According to r2SCAN meta-GGA, Bi₂O₂S in Cmce, #64 has an optical permittivity ε_opt of 9.58.

At the r2SCAN meta-GGA level, delafossite CuInO2 in R-3m shows an optical permittivity ε_opt of 4.99, a wavenumber of the softest optical phonon of 128 cm-1, a highest Γ-point phonon frequency including LO–TO splitting of 715 cm-1 and a total hyperbolic bandwidth of 225 cm-1.

According to r2SCAN meta-GGA, Cs₂HfS₃ in Cmcm, #63 has an optical permittivity ε_opt of 4.04.

At the r2SCAN meta-GGA level, P₄O₁₀ in R3c, #161 shows an optical permittivity ε_opt of 1.97, a wavenumber of the softest optical phonon of 5 cm-1, a highest Γ-point phonon frequency including LO–TO splitting of 1442 cm-1 and a Pekar factor 1/ε_∞ − 1/ε_0 of 0.120.

At the r2SCAN meta-GGA level, BaHAsO₃ in P2₁/m, #11 shows an optical permittivity ε_opt of 3.40, a lowest optical phonon frequency at Γ of 52 cm-1 and a highest Γ-point phonon frequency including LO–TO splitting of 3665 cm-1.

Experimentally, MgS (rock salt, Fm-3m) has an electronic permittivity of 5.1. At the r2SCAN meta-GGA level, MgS in P63mc shows an optical permittivity ε_opt of 3.76, a lowest optical phonon frequency at Γ of 65 cm-1 and a highest Γ-point phonon frequency including LO–TO splitting of 434 cm-1.

At the r2SCAN meta-GGA level, ZrVO₃(PO₄) in P2₁3, #198 shows an optical permittivity ε_opt of 3.30, a wavenumber of the softest optical phonon of 51 cm-1, a highest Γ-point phonon frequency including LO–TO splitting of 1212 cm-1, a highest principal index of refraction of 1.82 and a largest principal value of Z*(Zr) of 6.83 e.

According to r2SCAN meta-GGA, Ca3Co(CN)3 in P63/m has an optical permittivity ε_opt of 5.79, a lowest optical phonon frequency at Γ of 58 cm-1 and a highest Γ-point phonon frequency including LO–TO splitting of 1799 cm-1.